compound, symmetry, system, method, work function Φ [eV]
Mn₃Nb₂Ta(100) surface, #123, "TaNb₂-terminated, with 3 Mn beneath", r2SCAN meta-GGA, 4.39
Pr5Ni6In11, Cmmm, "(110) surface, ending in Pr over Ni", r2SCAN meta-GGA, 3.27
PtSi3P2, P1, "(20-3) surface, ending in PtSi2P over SiP", r2SCAN meta-GGA, 4.94
LaI, P63/mmc, "(10-11) surface, ending in I over La", r2SCAN+rVV10, 2.83
Mg3PdAu2Ga3, P-62m, "(11-20) surface, ending in 2 Ga over PdAu2", r2SCAN meta-GGA, 4.27
BaSrGa2Si2, P-3m1, "(0001) surface, ending in Ba over Ga", r2SCAN meta-GGA, 2.72
ZnZr₃(110) surface, #223, "Zn-terminated, with Zr beneath", r2SCAN meta-GGA, 4.06
Cu₂LiSi(100) surface, #225, "terminated by half a layer of Cu, with LiSi beneath", r2SCAN meta-GGA, 4.13